Calculated properties

Q: What does r2SCAN give for monoclinic Ni₂ZnSi [P2₁/m, #11]?
A: The density is 7.57 g/cm³, the energy above competing phases is 111 meV/atom, the cohesive energy is 4.18 eV/atom and the states at Fermi level is 0.42 per eV per atom.

Task: estimate the r2SCAN result for rhombohedral FeCr₃S₆ [R3, #146].
Answer: lead of the lowest order, collinear or not, over parallel spins 145 meV per magnetic atom

Task: estimate the r2SCAN+rVV10 result for cubic Nd₃Cu₃As₄ [I4̄3d, #220].
Answer: bulk modulus 93 GPa

Q: What does r2SCAN give for tetragonal RhIrBe₂ [I4/mmm, #139]?
A: The formation energy is -0.61 eV per atom.

Q: What does PBE give for GaF3 [R-3c]?
A: The density is 4.20 g/cm³, the energy above competing phases is -2585 meV/atom and the cohesive energy is 4.11 eV/atom.
When it is measured, the density is 4.47 g/cm³ (trigonal, heated in F2 at 630 C) and the cohesive energy is 4.35 eV per atom (heats of formation).

Q: What does HSE06 give for tetragonal magnesium indium telluride (MgIn₂Te₄) [I4̄2m, #121]?
A: The calculated band gap is 1.22 eV.

Task: estimate the r2SCAN+rVV10 result for TiPO3F3 [P-1] (no spin).
Answer: volume 13.3 Å³ per atom

Task: estimate the PBEsol+DMFT at 600 K with a fixed double counting, paramagnetic result for cubic Lu₁₀Mn₁₂AlC₁₈ [I4̄3m, #217] (double counting: fixed, kelvin: 600).
Answer: paramagnet's gap by DMFT 0.0 eV, mass enhancement by DMFT 1.5, electronic heat capacity coefficient γ by DMFT, per formula unit 69.9 mJ/(mol K²), paramagnet's largest lasting local moment along one axis by DMFT 0.4 μB and largest instantaneous local moment along one axis by DMFT 1.94 μB

Q: What does r2SCAN give for orthorhombic LaSmAl [Pnma, #62]?
A: The volume is 29.6 Å³ per atom.

Q: What does r2SCAN+D4 give for monoclinic PtOF₂ [C2/m, #12]?
A: The volume is 12.2 Å³ per atom.

Task: estimate the r2SCAN+rVV10 result for monoclinic Mn(OH)Br [C2/m, #12].
Answer: largest atomic moment 4.16 μB, magnetisation 0.00 T and lead of parallel spins over the best other order -9 meV per magnetic atom

Task: estimate the PBE result for VBO3 [P6322].
Answer: formation energy -2.23 eV per atom

Q: What does r2SCAN give for rhombohedral silver(I) nitrate (AgNO₃) [R3c, #161]?
A: The formation energy is -0.30 eV per atom.
When AgNO3 (Pbca) is measured, the formation enthalpy is -124.4 kJ/mol (298 K).

Q: What does HSE06 give for hexagonal TmCuO₃ [P6₃/mmc, #194] (remark: 4f levels left out)?
A: The calculated band gap is 0.00 eV.

Q: What does r2SCAN give for ScCoSi [P63/mmc]?
A: The formation energy is -0.63 eV per atom.

Task: estimate the PBE result for cubic Be₄TeO₇ [F4̄3m, #216].
Answer: formation energy -2.13 eV per atom

Q: What does PBE give for delafossite CuRhO2 [R-3m]?
A: The formation energy is -0.62 eV per atom.

Q: What does PBE give for orthorhombic LiMg₂PtIn₂ [F222, #22]?
A: The formation energy is -0.36 eV per atom.

Q: What does r2SCAN give for cubic PmPd₆Zn [Fm3̄m, #225] (remark: 4f moments left out)?
A: The net magnetic moment is 0.00 μB per atom.

Task: estimate the r2SCAN result for orthorhombic FeIr₂B [Pnma, #62].
Answer: volume 11.8 Å³ per atom

Q: What does PBE give for L11 PtCu?
A: The density is 15.33 g/cm³, the energy above competing phases is -53 meV/atom, the cohesive energy is 4.69 eV/atom and the states at Fermi level is 0.42 per eV per atom.
In the lab, PtCu (hongshiite, R-3m) shows a density of 15.63 g/cm³.

Q: What does PBE force theorem give for tetragonal Mn₅Co₂PtAs₂ [P4₂/mmc, #131] (transition: Néel)?
A: The Curie-Weiss temperature by the force theorem is -965 K, the magnon bandwidth by the force theorem is 408 meV and the magnon speed by the force theorem is 37.8 km/s.

Task: estimate the r2SCAN result for Si3ON3H [P21].
Answer: volume 11.8 Å³ per atom

Task: estimate the HSEsol result for rock-salt SrSe [Fm-3m].
Answer: net magnetic moment 0.00 μB per atom